First-principles data

rev-vdW-DF2 predicts that surface-bound SiBrI3 on silicon-terminated tetragonal WSi2(112) (remark: an adsorbate has partly split; some starts fell apart, so it may be short-lived) has a d_min(I–Si), adsorbate I to surface Si of 2.57 Å, an internal Br-Si bond length of the adsorbate of 2.31 Å and a longest Si-I bond length in the adsorbate of 3.12 Å.

rev-vdW-DF2 gives SiCl2I2 adsorbed on Si-terminated ZrSi2(021) (axes c < a < b) a d_min(I–Si), adsorbate I to surface Si of 3.01 Å, a d_min(I–Zr), adsorbate I to surface Zr of 3.15 Å, an internal Cl-Si bond length of the adsorbate of 2.08 Å and an internal Si-I bond length of the adsorbate of 2.64 Å.

rev-vdW-DF2 gives SiCl2I2 on the Si-terminated C49-TiSi2(021) surface (a < c < b) a d_min(I–Si), adsorbate I to surface Si of 2.91 Å, a d_min(I–Ti), adsorbate I to surface Ti of 2.96 Å, a longest Cl-Si bond length in the adsorbate of 2.08 Å and a longest Si-I bond length in the adsorbate of 2.65 Å.

rev-vdW-DF2 gives atomic I adsorbed on Si-terminated CoSi2(111) precovered with 16.1 Si per nm² (1.12 nm² cell) a d_min(I–Si), adsorbate I to surface Si of 2.48 Å.

rev-vdW-DF2 gives HI adsorbed on the O-precovered (14.5 nm⁻²), Si-terminated (112) surface of tetragonal MoSi2 (slab cell with a surface area of 1.24 nm²) (remark: the surface itself rearranges; the layer has a lower arrangement that the search missed; may include a further rebuilding of the surface) a d_min(I–Si), adsorbate I to surface Si of 2.86 Å and an internal I-H bond length of the adsorbate of 1.64 Å.

rev-vdW-DF2 predicts that I adatom on Si-terminated IrSi(011) (b < a < c setting) has a d_min(I–Si), adsorbate I to surface Si of 2.49 Å.

rev-vdW-DF2 gives I* on Si-terminated NiSi2(111) (* = surface-bound atom) a d_min(I–Si), adsorbate I to surface Si of 2.51 Å.